Simulation summary

formula & space group & theory & E_f [eV atom⁻¹] \\
\hline
MgGeAl2In2Se8 & Cm, #8 & MACE-MPA-0 (machine-learned potential) & -0.64 \\
TiMnIrCu & P42/mmc, #131 & PET-OMat-S (machine-learned potential) & -0.35 \\